Computed values

| Formula | Space group | Case | Method | Result |
|---|---|---|---|---|
| hexagonal BaTiO3 | P63/mmc | Na substituting for Ba (site 1 of 2), 1 in 6 | HISS | computed gap between filled and empty levels 2.814 eV; net spin moment of the cell 1 μB; largest spin moment on one atom 0.845 μB |
| ordered KHgAs0.5Sb0.5 | P3m1, trigonal | neutral K_{i} center, supercell of 24 atoms | DFT (PBEsol) | computed gap between filled and empty levels 0.000 eV |
| Bi2Sb2S3Te3 | C2/m | - | TASK | computed gap between filled and empty levels 0.000 eV |
| Pd1 Pt1 Se2 Te2 | Pc, monoclinic | - | rev-vdW-DF2 | computed gap between filled and empty levels 0.000 eV |
| InGaSTe | P-6m2 | - | HSE06+D3(BJ) | computed gap between filled and empty levels 0.073 eV |
| GeCu2O4 | C2/c | Nb substituting for Ge, 1 in 4 | HLE17 | computed gap between filled and empty levels 0.000 eV |
| As1 Ga4 N1 P2 | Cm, monoclinic | Si_{N} center, substituted fraction x = 1/4 | PBEsol+D3(BJ) | computed gap between filled and empty levels 0.000 eV |
| Ag5 F8 In1 | I-4, tetragonal | neutral O_{i} center, supercell of 28 atoms | PBEsol+D3(BJ) | computed gap between filled and empty levels 0.000 eV |
| In6PAs2Sb3 | Cm | - | r2SCAN+D3(BJ) | computed gap between filled and empty levels 0.000 eV |
| Al3 As2 In3 Sb4 | Cm, monoclinic | Te_{Sb} center (site 4 of 4), with 25% tellurium | LDA (VWN) | computed gap between filled and empty levels 0.000 eV |
| FeTi2O5 | P-1 | N substituting for O (next to 2 Fe and 2 Ti), 1 in 20 | CAM-B3LYP | computed gap between filled and empty levels 3.863 eV; net spin moment of the cell 1 μB; largest spin moment on one atom 4.047 μB |
| Ag2 Cd1 Se2 Si1 Te2 | Fmm2, orthorhombic | Bi_{Te} center, substituted fraction x = 1/8 | SG4 | computed gap between filled and empty levels 0.000 eV |